DFT results

Within r2SCAN, Sc4BBr2Cl3 in No. 12 is found to have an absorption cross section per particle volume (C_abs/V) for a small sphere immersed in water, 400 to 700 nm of 15 μm²/μm³ and an absorption cross section per particle volume (C_abs/V) for a small sphere immersed in water, 700 to 1350 nm of 8.7 μm²/μm³.
Ta in P-421m was studied in r2SCAN, where its absorption cross section per particle volume (C_abs/V) for a small sphere immersed in water, 400 to 700 nm equals 12 μm²/μm³ and its absorption cross section per particle volume (C_abs/V) for a small sphere immersed in water, 700 to 1350 nm equals 3.6 μm²/μm³.
La2GeS in R-3m was studied in r²SCAN+rVV10, where its absorption cross section per particle volume (C_abs/V) for a small sphere immersed in water, 400 to 700 nm equals 16 μm²/μm³ and its absorption cross section per particle volume (C_abs/V) for a small sphere immersed in water, 700 to 1350 nm equals 8.2 μm²/μm³.
Y3Ir2Al9 in Immm was studied in r2SCAN, where its absorption cross section per particle volume (C_abs/V) for a small sphere immersed in water, 400 to 700 nm equals 14 μm²/μm³ and its absorption cross section per particle volume (C_abs/V) for a small sphere immersed in water, 700 to 1350 nm equals 3.6 μm²/μm³.
Within r2SCAN, Ti2VNi9 in P4/mmm is found to have an absorption cross section per particle volume (C_abs/V) for a small sphere immersed in water, 400 to 700 nm of 7.3 μm²/μm³ and an absorption cross section per particle volume (C_abs/V) for a small sphere immersed in water, 700 to 1350 nm of 2.0 μm²/μm³.
Ag2ScY in No. 123 was studied in r2SCAN, where its absorption cross section per particle volume (C_abs/V) for a small sphere immersed in water, 400 to 700 nm equals 29 μm²/μm³ and its absorption cross section per particle volume (C_abs/V) for a small sphere immersed in water, 700 to 1350 nm equals 9.1 μm²/μm³.
Within r2SCAN, Rh6WTi in No. 123 is found to have an absorption cross section per particle volume (C_abs/V) for a small sphere immersed in water, 400 to 700 nm of 5.5 μm²/μm³ and an absorption cross section per particle volume (C_abs/V) for a small sphere immersed in water, 700 to 1350 nm of 2.3 μm²/μm³.
Within r2SCAN, BaCa2Mg in P4mm is found to have an absorption cross section per particle volume (C_abs/V) for a small sphere immersed in water, 400 to 700 nm of 51 μm²/μm³ and an absorption cross section per particle volume (C_abs/V) for a small sphere immersed in water, 700 to 1350 nm of 6.6 μm²/μm³.
Within r2SCAN, Sc3Cu2Ge4 in C2/m is found to have an absorption cross section per particle volume (C_abs/V) for a small sphere immersed in water, 400 to 700 nm of 12 μm²/μm³ and an absorption cross section per particle volume (C_abs/V) for a small sphere immersed in water, 700 to 1350 nm of 4.9 μm²/μm³.
Zn4Rh2Ca3 in No. 12 was studied in r2SCAN, where its absorption cross section per particle volume (C_abs/V) for a small sphere immersed in water, 400 to 700 nm equals 23 μm²/μm³ and its absorption cross section per particle volume (C_abs/V) for a small sphere immersed in water, 700 to 1350 nm equals 5.8 μm²/μm³.
Within r2SCAN, FeNb2Si3 in No. 194 is found to have an absorption cross section per particle volume (C_abs/V) for a small sphere immersed in water, 400 to 700 nm of 7.9 μm²/μm³ and an absorption cross section per particle volume (C_abs/V) for a small sphere immersed in water, 700 to 1350 nm of 4.3 μm²/μm³.
Within r2SCAN, ditungsten boride in No. 140 is found to have an absorption cross section per particle volume (C_abs/V) for a small sphere immersed in water, 400 to 700 nm of 11 μm²/μm³ and an absorption cross section per particle volume (C_abs/V) for a small sphere immersed in water, 700 to 1350 nm of 6.0 μm²/μm³.
Co4MgTb in No. 216 was studied in r2SCAN, where its absorption cross section per particle volume (C_abs/V) for a small sphere immersed in water, 400 to 700 nm equals 19 μm²/μm³ and its absorption cross section per particle volume (C_abs/V) for a small sphere immersed in water, 700 to 1350 nm equals 3.8 μm²/μm³.
Within r2SCAN, Ba3Zn2In3 in C2/m is found to have an absorption cross section per particle volume (C_abs/V) for a small sphere immersed in water, 400 to 700 nm of 25 μm²/μm³ and an absorption cross section per particle volume (C_abs/V) for a small sphere immersed in water, 700 to 1350 nm of 6.1 μm²/μm³.
Within r2SCAN, Ir6Pa2B in No. 225 is found to have an absorption cross section per particle volume (C_abs/V) for a small sphere immersed in water, 400 to 700 nm of 8.4 μm²/μm³ and an absorption cross section per particle volume (C_abs/V) for a small sphere immersed in water, 700 to 1350 nm of 4.0 μm²/μm³.
Ir5Ta4Zr in No. 123 was studied in r2SCAN, where its absorption cross section per particle volume (C_abs/V) for a small sphere immersed in water, 400 to 700 nm equals 8.7 μm²/μm³ and its absorption cross section per particle volume (C_abs/V) for a small sphere immersed in water, 700 to 1350 nm equals 8.3 μm²/μm³.